Simulation summary

[MACE-MPA-0 (machine-learned potential)] MgHg3S4 in P3m1 (remark: without LO-TO splitting): highest zone-center phonon = 308 cm⁻¹
[HSE] FeRuTaZn in F-43m, No. 216 (remark: doubtful: the result may have an error that comes from the set-up or the analysis; without LO-TO splitting): highest zone-center phonon = 212 cm⁻¹
[r²SCAN] anatase HfO2 in I41/amd, -2% uniaxial strain along [001] (remark: without LO-TO splitting): highest zone-center phonon = 657 cm⁻¹; vs experimental value: unstrained HfO2 (monoclinic, P21/c): highest zone-centre phonon 774 cm⁻¹ (highest Raman-active mode, Raman spectroscopy)
[GGA-PBEsol] PdRuV6 in Pm-3, No. 200 (remark: without LO-TO splitting): highest zone-center phonon = 321 cm⁻¹